## Ni4AuZn3 in Pmma
r2SCAN results
formation energy: -0.15 eV per atom

## Cr2Co5Ni4 in C2/m
r2SCAN results
formation energy: 0.11 eV per atom

## Hf4N3S in P63/mmc
r2SCAN results
formation energy: -1.76 eV per atom

## ScPtCuSn in F-43m
r2SCAN results
formation energy: -0.70 eV per atom

## V2Te2O9 in Fdd2
r2SCAN results
formation energy: -1.82 eV per atom

## BiIn2Se4 in I4/m
r2SCAN+rVV10 results
formation energy: -0.51 eV per atom

## Ru(HF2)F4 in P-1
r2SCAN+rVV10 results
formation energy: -1.85 eV per atom

## RuPdGa2 in P4/mmm
r2SCAN results
formation energy: -0.51 eV per atom